Computed values

- CsCl-type RuSi (Pm-3m): MACE-MPA-0 (machine-learned potential) ΔHf -0.64 eV/atom; vs experiment: RuSi (phase not stated): formation enthalpy = -67 kJ/mol (298 K)